Simulation summary

compound, symmetry, theory, result
monoclinic Rb₂SnSeS₂, "C2/m, monoclinic", DFT-HSE06, "calculated smallest valence-to-conduction band separation at the same k-point 3.14 eV; calculated E_gap with SO coupling 3.00 eV; calculated direct gap Eg,dir with spin-orbit coupling included 3.07 eV"
tetragonal Cu₄Au₄Zn, "I4/mmm, tetragonal", DFT-r2SCAN, resistivity–mean free path product along the worst axis 11.0 ×10⁻¹⁶ Ω m²
rhombohedral WSb₃(PO₄)₆, "R3, rhombohedral", r2SCAN+U, W 5d orbital occupancy per atom 3.0; W 5d-band center vs. VBM (occupied states) -7.45 eV; Sb 5s orbital occupancy per atom 1.3; Sb 5s-band center vs. VBM (occupied states) -7.81 eV; Sb 5p orbital occupancy per atom 1.2; Sb 5p-band center vs. VBM (occupied states) -7.67 eV
monoclinic RbPbAsO₄, "P2₁/m, monoclinic", DFT-r2SCAN, energy above hull (E_hull) 0.0 meV atom⁻¹; cohesive energy 4.16 eV per atom; density ρ 5.25 g/cm3; ΔEf with SOC -1.580 eV per atom
ScRhAu2, I4/mmm, DFT-r2SCAN, C11 227 GPa; C12 149 GPa; C13 127 GPa; C33 217 GPa; C44 81.0 GPa; C66 94.5 GPa
monoclinic Li₂CrCl₄, "C2/m, monoclinic", r2SCAN+U, C11 38.5 GPa; C12 16.8 GPa; C13 10.1 GPa; C22 51.3 GPa; C23 16.9 GPa; C33 48.3 GPa
monoclinic La₈RuIn₂, "C2/m, monoclinic", DFT-r2SCAN, imaginary dielectric function ε2 (interband only) at 3 eV 13; imaginary dielectric function ε2 (interband only) at 5 eV 5.8
monoclinic BaMo₃(BO₃)₄, "C2, monoclinic", DFT-HSE06, calculated smallest valence-to-conduction band separation at the same k-point 1.03 eV
monoclinic V₅Ru₂, "C2/m, monoclinic", DFT-r2SCAN, absorptive part ε2 of the interband dielectric function averaged from 800 to 2500 nm 47
monoclinic KC₃O₄N₃, "C2/m, monoclinic", DFT-r2SCAN, C11 53.7 GPa; C12 18.6 GPa; C13 22.7 GPa; C22 83.2 GPa; C23 9.3 GPa; C33 18.8 GPa
Zn3In2Te6, R3, r2SCAN+rVV10, K 37.2 GPa
MgCoIr, Imma, DFT-r2SCAN, DOS at EF with SOC 0.49 per eV per atom; spin-orbit-corrected cohesive energy E_coh 4.44 eV per atom